{"formula": "orthorhombic InPd3Ag3Sb", "sg": "Imm2, No. 44", "case": "-2.4% biaxial strain in the (010) plane", "xc": "r2SCAN", "lattice constant a [Å]": 4.675, "lattice parameter b [Å]": 4.911, "lattice constant c [Å]": 11.94, "mass per unit volume [g/cc]": 10.65, "⟨dNN⟩ [Å]": 2.734, "min. Pd–1NN distance [Å]": 2.712}
{"formula": "monoclinic NiMnCoFe", "sg": "P2/m, No. 10", "xc": "SevenNet-l3i5 (machine-learned potential)", "remark": "not the ground state", "GH [GPa]": 87.34, "Hill Young's modulus EH [GPa]": 223.7, "Poisson's ratio (Voigt–Reuss–Hill average)": 0.281, "longitudinal wave speed cL in a polycrystal [km/s]": 5.794, "polycrystalline shear wave velocity [km/s]": 3.200, "Debye temperature ΘD from the average sound velocity [K]": 475.7, "measured": "NiMnCoFe (Fm-3m): shear modulus = 77 GPa (polycrystal), Poisson's ratio = 0.22 (polycrystal)"}
{"formula": "orthorhombic RhTa5", "sg": "Cmmm, No. 65", "xc": "HSE06", "heat of formation [eV per atom]": -0.26}
{"formula": "cubic perovskite thallium manganese fluoride", "case": "+2% uniaxial strain along [001]", "xc": "mBJ", "remark": "doubtful", "hole eff. mass (directional harmonic avg.) [m0]": 4.934}